DFT results

formula; symmetry; theory; elastic tensor component C44 [GPa]; elastic tensor component C55 [GPa]; elastic tensor component C66 [GPa]
Ca5Al2Si2N8; Pbcn; r²SCAN; 85.5; 64.8; 86.3
Sr5Pt4; Pnma; r²SCAN; 23.6; 26.2; 19.2